First-principles data

- ordered Hf0.8Zr0.2Fe in P4/mmm: MACE-MPA-0 (machine-learned potential) lowest optical-branch frequency at the BZ center (negative for an imaginary mode) 45.06 cm⁻¹
- Ti2Sn3SSe9 in P1, substitutional phosphorus on the selenium site (site 6 of 9), site fraction 1/18: N12 electronic density of states near the Fermi level (within about 0.4 eV) 0.479 states/eV per atom
- In4P3Sb in P1, neutral Sb-on-P antisite (site 1 of 3), 32-atom cell, from the pure elements: PBEsol energy of formation 0.32 eV
- manganese zinc iron oxide MnZnFe4O8 in F-43m, substitutional nickel on the iron site, site fraction 1/8: r2SCAN cell parameter a 8.466 Å, ⟨dNN⟩ (dopant site, 6-fold coordination) 2.063 Å, ΔV/V (per-atom volumes) -1.425 %